DFT results

crystal  case  theory  remark  E_vac − E_VBM [eV]
GaSe  sheet, two layers, turned 180°, Se over a hollow  HSE06  -  5.91
InTe  ultrathin sheet, parallel-stacked bilayer, Te on top of In  PBE+D3  -  5.03
Sb2SeTe2  ultrathin sheet, parallel-stacked bilayer, Se on top of Sb  PBE+D3(BJ)  doubtful  4.42
BSb  ultrathin sheet  LDA  -  4.66
Bi2Te2Se  ultrathin sheet, two monolayers stacked with a 180° twist, tellurium above tellurium  rSCAN  -  5.41
SnSSe  ultrathin sheet, bilayer, parallel stacking, Se over Se  r2SCAN+D3(BJ)  doubtful  6.65
WSe2  sheet, two layers, turned 180°, Se over a hollow  HSE06@PBE  -  5.15
WSeTe  ultrathin sheet, 2L, θ = 180°, Te atop Se  rev-vdW-DF2  doubtful  5.51
PtSe2  sheet, two layers, turned 180°, Se over a deeper Se  PBE+D3(BJ)  doubtful  4.93
SnS2  ultrathin sheet, bilayer, parallel stacking, S over S  PBEsol+D3(BJ)  -  7.05
Sc2SeTe2  ultrathin sheet, parallel-stacked bilayer, Te on top of Se  LDA  doubtful  5.63
InS  ultrathin sheet, parallel-stacked bilayer, S on top of In  PBE+D3(BJ)  -  6.09
ordered AlTe0.5Se0.5  ultrathin sheet, parallel-stacked bilayer, Se on top of Te  PBE+D3(BJ)  doubtful  5.00
WTe2  ultrathin sheet  TPSS  -  4.75
WS2  ultrathin sheet  PBEsol  -  5.73
Hf2N2IBr  ultrathin sheet, parallel-stacked bilayer, I on top of Br  LDA  doubtful  5.55